{"compound": "B-niobium pentoxide", "space_group": "C2/c", "system": "+1.6% strain applied along the [010] axis", "method": "r2SCAN", "remark": "doubtful: differences from other cells or methods may come from unequal k-meshes, smearings or other settings", "average electron effective mass [m_e]": 1.26, "expt.": "Nb2O5 (α): electron mass = 4 m_e (oxygen-deficient, n-type, Seebeck effect)"}
{"compound": "tetragonal CdZnHg2Te4", "space_group": "P-42m", "system": "+3% axial strain along [001] at fixed cross-section", "method": "CHGNet 0.3.0 (machine-learned potential)", "strain energy [meV atom⁻¹]": 2.593, "uniaxial normal stress (compression negative) [GPa]": 0.746}